| compound | system | theory | remark | log10 of the defect's diffusivity in cm²/s (at 100 °C, Fermi level at the conduction band minimum, with trapping at charge -1) | log10 of the defect's diffusivity in cm²/s (at 200 °C, Fermi level at the conduction band minimum, with trapping at charge -1) | log10 of the defect's diffusivity in cm²/s (at 300 °C, Fermi level at the conduction band minimum, with trapping at charge -1) | log10 of the defect's diffusivity in cm²/s (at 400 °C, Fermi level at the conduction band minimum, with trapping at charge -1) |
|---|---|---|---|---|---|---|---|
| H_i in low-density a-InGaZnO4 (ρ = 5.24 g/cm³) | sample-averaged | HSE06 + transition-state theory with r²SCAN prefactors | a learned potential made the glass; the activation energy is too high, to judge by measurements | -18.3 | -14.9 | -12.7 | -11.1 |